We ran TASK on Y₂VO₅ (space group C2/c, no. 15) and found that its largest spin moment on one atom is 1.006 μB.
We ran HSE on Ta₃MoVSe₁₀ (space group R3m, no. 160) and found that its largest spin moment on one atom is 1.313 μB.
We ran HSE on CaMnCl₆ (space group C2, no. 5) and found that its largest spin moment on one atom is 3.299 μB.
We ran r2SCAN+rVV10 on the (001) orthorhombic perovskite calcium ruthenium trioxide surface (thickness t = 5.3 Å) (remark: doubtful: the result may have an error that comes from the set-up or the analysis) and found that its largest spin moment on one atom is 1.134 μB.
We ran HSE on the (001) face of erbium vanadate (ErVO₄) (space group I4₁/a, no. 88) (thickness t = 8.3 Å) and found that its largest spin moment on one atom is 2.959 μB.
We ran LDA on MnPtSeS₃ (space group Pm, no. 6) (remark: not the ground state) and found that its largest spin moment on one atom is 2.786 μB.
When the (110) HfCrRuAl surface (space group F4̄3m, no. 216) (thickness t = 15.4 Å) is calculated with mBEEF, the largest spin moment on one atom is 3.564 μB.
When MnHfAs₂O₈ (space group I4̄m2, no. 119) is calculated with mBEEF (remark: not the ground state), the largest spin moment on one atom is 4.622 μB.
We ran r2SCAN+rVV10 on Ba₂RuO₂Se₂ (space group C2/m, no. 12) and found that its largest spin moment on one atom is 1.246 μB.
When K2FeO6I (space group Fm-3m) is calculated with vdW-DF-cx (remark: not the ground state), the largest spin moment on one atom is 3.831 μB.
When the (110) FeAsSe surface (space group P2₁/c, no. 14) (thickness t = 11.8 Å) is calculated with GGA-PBEsol, the largest spin moment on one atom is 0.701 μB.
We ran r²SCAN on a neutral vacancy on the C sublattice in TiCrAlC (space group P6̄m2, no. 187) (32-atom supercell) (remark: doubtful) and found that its largest spin moment on one atom is 1.946 μB.
When LaUAs₂ (space group P4/mmm, no. 123) is calculated with r2SCAN+SOC (remark: doubtful: the cells may be in different spin or electronic states, so their differences needn't come from the stated change), the largest spin moment on one atom is 2.112 μB and the largest orbital moment on one atom, in size is 3.511 μB.
We ran HSE on NbVMo₂F₁₂ (space group I4/mmm, no. 139) (remark: not the ground state) and found that its largest spin moment on one atom is 2.661 μB.
We ran r2SCAN+rVV10 on the (11-20) surface of RbNiBr3 (space group P63/mmc) (7.2 Å film) (remark: not the ground state) and found that its largest spin moment on one atom is 1.555 μB.
We ran HLE17 on CaFeTeO₆ (space group P312, no. 149) and found that its largest spin moment on one atom is 3.528 μB.
When a sheet of Mn₂GeI₆ (space group P3̄1m, no. 162) (thickness of 2 layers) is calculated with LDA+U (remark: not the ground state), the largest spin moment on one atom is 4.541 μB.
We ran PBEsol+SOC on HNiOF (space group R3m, no. 160) and found that its largest spin moment on one atom is 1.602 μB and its largest orbital moment on one atom, in size is 0.146 μB.
When TiVO4 (space group Pca21) is calculated with mBJ, the largest spin moment on one atom is 0.873 μB.
When a sheet of MnPt3O8 (space group R-3m) (1 layer) is calculated with HSE (remark: not the ground state), the largest spin moment on one atom is 2.917 μB.
When terbium orthoniobate (TbNbO₄) (space group C2/c, no. 15) is calculated with TM, the largest spin moment on one atom is 5.793 μB.
Measurements on MnCO3 (R-3c) find an ordered moment of 5 μB (calcite, for Mn). We ran WC on rhodochrosite (MnCO3) (space group R-3c) and found that its largest spin moment on one atom is 4.551 μB.
When the (100) VHfTaO₆ surface (space group P4₂nm, no. 102) (thickness t = 9.5 Å) is calculated with HSE, the largest spin moment on one atom is 1.606 μB.
We ran HSE on the (110) surface of BaRu2O8 (space group C2/m) (4.7 Å film) and found that its largest spin moment on one atom is 0.449 μB.
When Cu₆CrO₈ (space group Fm3̄m, no. 225) is calculated with HSE (remark: doubtful), the largest spin moment on one atom is 2.339 μB.
When Cs₂CoSiO₄ (space group Cmc2₁, no. 36) is calculated with GGA-PBEsol, the largest spin moment on one atom is 2.346 μB.
When Al5B20CN24 (space group P1) is calculated with r²SCAN, the largest spin moment on one atom is 0.310 μB.
We ran HSE on a Fe dopant on a Cu site (site 1 of 2) in La₃Cu₂BiO₈ (space group P4mm, no. 99) (sublattice concentration 1/4) and found that its largest spin moment on one atom is 3.119 μB.
We ran HSE on the (10-10) surface of CoSnF6 (space group R-3) (6.0 Å film) and found that its largest spin moment on one atom is 2.697 μB.
When W₄SiSe₇ (space group Cm, no. 8) (far configuration) is calculated with LDA, the largest spin moment on one atom is 0.000 μB.
We ran LDA on a sheet of chromium selenide bromide (CrSeBr) (space group Pmmn, no. 59) (1 monolayer) and found that its largest spin moment on one atom is 2.715 μB, its magnetocrystalline anisotropy (positive for an easy axis) is -0.061 meV/atom, its magnetocrystalline anisotropy per area of the film (positive for an easy axis) is -0.339 mJ/m² and its orbital moment of the most magnetic element is -0.001 μB.
When the (100) β-bismuth iron oxide surface (space group Pnma, no. 62) (thickness t = 11.1 Å) is calculated with GGA-PBEsol (remark: not the ground state; doubtful: the result may have an error that comes from the set-up or the analysis), the largest spin moment on one atom is 2.853 μB.